DFT results

Calculations on a neutral vanadium vacancy defect (Va(V)) in monoclinic V2NbTe6 (C2/m) (27 atoms/cell) with DFT-PBEsol yield a N(E) within ~0.4 eV of EF of 0.658 states/eV per atom.
With DFT-r2SCAN, we obtain for Ba substituting for Cs in CsOs2O6 (I41/amd) (1 in 4) a N(E) within ~0.4 eV of EF of 0.549 states/eV per atom.
Calculations on hexagonal HfNbN2 (P-6m2) with rSCAN yield a N(E) within ~0.4 eV of EF of 0.342 states/eV per atom.
With DFT-PBE, we obtain for rhombohedral Hf2Ti2CN3 (R-3m) a N(E) within ~0.4 eV of EF of 0.324 states/eV per atom.
With DFT (LDA), we obtain for a Sb-on-Ge substitution (Sb(Ge)) in trigonal GeSi3C3Sn (P3m1) (1 out of 4) a N(E) within ~0.4 eV of EF of 0.200 states/eV per atom.
With PBEsol+D3(BJ), we obtain for neutral Si on the Ge site (Si(Ge)) in rhombohedral GeSi3 (R-3m) (32 atoms/cell) a N(E) within ~0.4 eV of EF of 0.462 states/eV per atom.
Calculations on a neutral W vacancy in TaWS2Se2 (P-6m2) (24-atom cell) with DFT (LDA) yield a N(E) within ~0.4 eV of EF of 0.718 states/eV per atom.
Calculations on rhombohedral Al4Zr2C5 (R-3m) with DFT-PBE yield a N(E) within ~0.4 eV of EF of 0.149 states/eV per atom.
Calculations on neutral interstitial H (H(i)) in tetragonal NbCrN (P4/nmm) (24 atoms/cell) with DFT-r2SCAN yield a N(E) within ~0.4 eV of EF of 0.381 states/eV per atom.
Calculations on orthorhombic BaSrTiVO6 (Pmmm) with WC yield a N(E) within ~0.4 eV of EF of 0.231 states/eV per atom and a spin polarization near EF of 60.90 %.
With PBE+D3(BJ), we obtain for neutral interstitial Ti (Ti(i)) in 1T-TiS2 (biaxial ε∥ = +1.5% on (0001), 27 atoms/cell) a N(E) within ~0.4 eV of EF of 0.419 states/eV per atom.
With DFT-PBE, we obtain for a neutral N vacancy defect (v(N)) in hexagonal TaN (P-6m2) (biaxial ε∥ = -2.4% on (0001), 36 atoms/cell) a N(E) within ~0.4 eV of EF of 0.157 states/eV per atom.